Simulation summary

At the ωB97X-D3(BJ) level, vapor-phase Si2H6 addition to WO2Cl2 producing WO(SiH3O)(SiH3)Cl2 shows a W partial charge in the first reactant (Hirshfeld scheme) of 0.78 e, a reactive silicon–silicon bond length in the second reactant of 2.33 Å, a Si–Si Mayer BO (reacting bond of reactant 2) of 0.95 and a Hirshfeld charge of the reacting Si atom in the second reactant of 0.2 e.